Calculated properties

MgZn4SSe4 (R3m), at 1.5 GPa by DD-PBE0 -> calculated bandgap energy 2.77 eV
tetragonal scheelite bismuth vanadate, (001)-plane biaxial strain: -2% by HSE06 -> calculated bandgap energy 3.28 eV